Calculations on [Ru(C4H4O5)(H2O)4]+ (solvent: water) (octahedral, doublet, ligand bound by 1 alcohol O and 1 carboxyl O, protonated at carboxyl O; ligand, in any protonation state: L-malate) with B3LYP-D4/C-PCM with 12 explicit outer waters yield a mean bond length from Ru to the ligand's alcohol O of 1.943 Å, a mean bond length from Ru to the ligand's carboxyl O of 2.049 Å, a mean bond length from Ru to water of 2.091 Å, a number of hydrogen bonds donated to the outer waters of 8 and a number of hydrogen bonds accepted from the outer waters of 5.